DFT results

1. CdI2-type hafnium disulfide, Si substitutional on Hf: DD-RSH-CAM (remark: this charge state isn't settled) distance from the Si atom to its nearest neighbour, S (charge +2) 2.13 Å, displacement of the Si atom from the lattice site (charge +2) 0.71 Å, distance from the Si atom to its nearest neighbour, S (charge 0) 2.33 Å, displacement of the Si atom from the lattice site (charge 0) 0.00 Å, distance from the Si atom to its nearest neighbour, S (charge -1) 2.35 Å, displacement of the Si atom from the lattice site (charge -1) 0.01 Å
2. Mo-substitutional Si in freestanding ML 2H-MoS₂: HSE06 (remark: such sites, shapes and spins missed their lab check) distance from the Si atom to its nearest neighbour, S (charge +1) 2.33 Å, Bader charge of the Si atom (charge +1) 2.37 e, distance from the Si atom to its nearest neighbour, S (charge 0) 2.20 Å, Bader charge of the Si atom (charge 0) 2.44 e, net spin moment (charge -1) 1 μB, distance from the Si atom to its nearest neighbour, S (charge -1) 2.21 Å
3. wurtzite cadmium sulfide, Si at an interstitial site: DD-RSH-CAM distance from the Si atom to its nearest neighbour, S (charge +2) 2.35 Å, distance from the Si atom to its nearest neighbour, S (charge 0) 2.23 Å